substitutional Nb at the Si site 1.4 Å below the Si-terminated (011) surface of MnP-type RhSi, indexed with b < a < c | r2SCAN+rVV10 on rescaled rev-vdW-DF2 geometries (remark: the same calculation in rev-vdW-DF2 missed its lab check on pure metals; a whole plane shifted sideways, so it may depend on the slab's size) | substitution energy (Nb taken from solid Nb, Si returned to solid Si) 2.17 eV
single Mo_N substitution in the top atomic plane of the N-terminated (10-11) surface of ε-TaN, Mo moves off-site on relaxation | BEEF-vdW on rescaled rev-vdW-DF2 geometries (remark: the same calculation in rev-vdW-DF2 missed its lab check on pure metals) | substitution energy (Mo taken from solid Mo, N returned to gaseous NH3 minus 3/2 H2) 3.66 eV
single substitutional Ir impurity in the surface plane of Rh(111) | RPBE on rescaled rev-vdW-DF2 geometries (remark: the same calculation in rev-vdW-DF2 missed its lab check on pure metals) | substitution energy (Ir taken from solid Ir, Rh returned to solid Rh) 0.05 eV | segregation energy (from the like site 4.3 Å deep, negative if this site is favored) 0.12 eV